First-principles data

substrate-free ZrO2 film with a thickness of 8 cation layers, cut parallel to the (110) plane of the polar Pca21 crystal, polar axis c, with 2 × (O replaced by 2 F) on each face per 37 Å² cell / LDA on r2SCAN+rVV10 geometries (remark: not checked against measurements) / surface energy σ (mean of both faces, relative to the crystal and free HF and H2O at 0 K) -0.44 J m-2 / relative energy (references: monoclinic P21/c bulk, free HF and free H2O, 0 K) -86.6 meV per cation / bulk energy difference ΔE, parent phase minus monoclinic (P21/c) phase 40.1 meV per cation / energy of the exchange reaction between the bare film and HF, evolving H2O, per O replaced by 2 F (negative if exothermic) -2.505 eV / size of the vacuum-level shift from one face to the other 0.01 eV